First-principles data

## L12 AuCu3, substitutional Sc on the Au site, 1 in every 8 substituted
HSE06 results
density of states within about 0.4 eV of the Fermi energy: 0.246 states/eV per atom

## Ga2B5N6P [R3m], substitutional C on the N site (site 1 of 6), with 16.7% carbon
r2SCAN results
density of states within about 0.4 eV of the Fermi energy: 0.112 states/eV per atom

## Y4Zn3Ga [R-3m], neutral Y vacancy (next to 3 Ga and 5 Zn), 32 atoms/cell
r2SCAN results
density of states within about 0.4 eV of the Fermi energy: 0.726 states/eV per atom

## Y3Rh3In2 [P6_3/mcm]
r²SCAN+D3(BJ) results
density of states within about 0.4 eV of the Fermi energy: 0.610 states/eV per atom